When ordered Mo0.5W1.5Ta in P2/m, #10 is calculated with AM05, the mean density of states in a window of roughly ±0.2 eV centred on EF is 0.476 states/eV per atom. We ran HISS on RuO2 in P42/mnm (+3% biaxial strain in the (110) plane, other dimensions held) and found that its mean density of states in a window of roughly ±0.2 eV centred on EF is 0.105 states/eV per atom. When CuZn3Te4 in P-43m, #215 (-1% biaxial strain in the (110) plane) is calculated with PBEsol+D3(BJ), the mean density of states in a window of roughly ±0.2 eV centred on EF is 0.486 states/eV per atom. When V2Sn in I4/mmm (+2% biaxial strain in the (100) plane) is calculated with DFT-HSE06, the mean density of states in a window of roughly ±0.2 eV centred on EF is 0.408 states/eV per atom, the mean Fermi velocity ⟨vF⟩ is 4.741 10⁵ m/s, the E(ε) − E(0) is 8.909 meV per atom and the ⟨σ∥⟩ (tension positive) is 4.742 GPa. We ran AM05 on Ta2Ti2Ir3Rh in Fmmm, #69 and found that its mean density of states in a window of roughly ±0.2 eV centred on EF is 0.956 states/eV per atom. When Ca2RhCuGa in Imm2, #44 (at 1.5 GPa) is calculated with r²SCAN+SOC, the mean density of states in a window of roughly ±0.2 eV centred on EF is 0.474 states/eV per atom. When Pt2Pd2Zn in Immm, #71 is calculated with DFT-PBEsol, the mean density of states in a window of roughly ±0.2 eV centred on EF is 1.045 states/eV per atom, the polycrystalline shear modulus in the Voigt-Reuss-Hill approximation is 61.92 GPa, the Hill-averaged Young's modulus is 169.8 GPa, the ν (Hill average) is 0.371, the longitudinal wave velocity of the polycrystalline aggregate is 4.438 km/s and the shear sound speed (polycrystalline) is 2.009 km/s. We ran BLYP on Na3Pd in I4/mmm, #139 and found that its mean density of states in a window of roughly ±0.2 eV centred on EF is 0.363 states/eV per atom and its mean Fermi velocity ⟨vF⟩ is 6.398 10⁵ m/s. We ran MS-B86bl on HfTi2Te6 in P-31m, #162 (-1% biaxial strain in the (0001) plane) and found that its mean density of states in a window of roughly ±0.2 eV centred on EF is 0.415 states/eV per atom. We ran WC on SrCdAgSn2 in I-4m2 and found that its mean density of states in a window of roughly ±0.2 eV centred on EF is 0.218 states/eV per atom. We ran DFT-HSE06 on Ga2AlN2Sb in P3m1, #156 and found that its mean density of states in a window of roughly ±0.2 eV centred on EF is 0.187 states/eV per atom. When MgFeO2 in P4/mmm, #123 is calculated with SOGGA, the mean density of states in a window of roughly ±0.2 eV centred on EF is 0.568 states/eV per atom, the mean Fermi velocity ⟨vF⟩ is 2.329 10⁵ m/s, the spin polarization near the Fermi level is -84.08 % and the maximum local spin moment is 3.573 Bohr magnetons. When Ti2As in P4/nmm, #129 (on the lattice of Sc2As) is calculated with DFT-r2SCAN, the mean density of states in a window of roughly ±0.2 eV centred on EF is 1.157 states/eV per atom. We ran DFT-PBEsol on CaRuAl2 in P4/mmm, #123 (on the lattice of CaRuGa2) and found that its mean density of states in a window of roughly ±0.2 eV centred on EF is 0.365 states/eV per atom, its mean Fermi velocity ⟨vF⟩ is 4.516 10⁵ m/s, its Drude plasma energy ħω_p averaged over directions is 3.882 eV, its unscreened plasma energy in the basal plane is 4.103 eV, its Drude plasma energy ħω_p along the c axis is 3.395 eV and its ρ × λ (directional average) is 17.33 10⁻¹⁶ Ω m². When TiIr2Al in Fm-3m, #225 is calculated with AM05, the mean density of states in a window of roughly ±0.2 eV centred on EF is 1.184 states/eV per atom and the mean Fermi velocity ⟨vF⟩ is 2.180 10⁵ m/s. When ZrVNiSi3 in Amm2, #38 is calculated with WC, the mean density of states in a window of roughly ±0.2 eV centred on EF is 0.764 states/eV per atom. When ordered W0.75Mo0.25N in Pm, #6 is calculated with DFT-PBEsol, the mean density of states in a window of roughly ±0.2 eV centred on EF is 0.671 states/eV per atom, the polycrystalline shear modulus in the Voigt-Reuss-Hill approximation is 76.11 GPa, the Hill-averaged Young's modulus is 211.1 GPa, the ν (Hill average) is 0.387, the longitudinal wave velocity of the polycrystalline aggregate is 5.707 km/s and the shear sound speed (polycrystalline) is 2.452 km/s. We ran HSE12s on PtFe2 in Fm-3m, #225 and found that its mean density of states in a window of roughly ±0.2 eV centred on EF is 0.210 states/eV per atom, its spin polarization near the Fermi level is 23.61 % and its maximum local spin moment is 3.901 Bohr magnetons. We ran DFT-PBEsol on epsilon-Ti2N and found that its mean density of states in a window of roughly ±0.2 eV centred on EF is 0.484 states/eV per atom, its polycrystalline shear modulus in the Voigt-Reuss-Hill approximation is 127.2 GPa, its Hill-averaged Young's modulus is 319.6 GPa, its C11 is 322.7 GPa, its C12 is 205.6 GPa and its C13 is 113.2 GPa. When NbIr3 in Pm-3m, #221 (+2% uniaxial strain along [111]) is calculated with DFT-HSE06, the mean density of states in a window of roughly ±0.2 eV centred on EF is 0.242 states/eV per atom, the mean Fermi velocity ⟨vF⟩ is 8.095 10⁵ m/s, the E(ε) − E(0) is 11.80 meV per atom and the uniaxial stress (+ tensile, − compressive) is 12.71 GPa. When ZrMoC2 in R3m, #160 is calculated with DFT-PBEsol, the mean density of states in a window of roughly ±0.2 eV centred on EF is 0.090 states/eV per atom. When Sr2Au3Ge in R-3m, #166 is calculated with SCAN, the mean density of states in a window of roughly ±0.2 eV centred on EF is 0.377 states/eV per atom. We ran PBEsol+SOC on Zr3CuZn2 in P4/mmm and found that its mean density of states in a window of roughly ±0.2 eV centred on EF is 0.872 states/eV per atom. We ran DFT-r2SCAN on Zr2CO in R-3m, #166 (+1% uniaxial strain along [0001]) and found that its mean density of states in a window of roughly ±0.2 eV centred on EF is 0.286 states/eV per atom, its mean Fermi velocity ⟨vF⟩ is 6.609 10⁵ m/s, its Drude plasma energy ħω_p averaged over directions is 5.782 eV, its unscreened plasma energy in the basal plane is 6.653 eV, its Drude plasma energy ħω_p along the c axis is 3.428 eV and its ρ × λ (directional average) is 12.40 10⁻¹⁶ Ω m².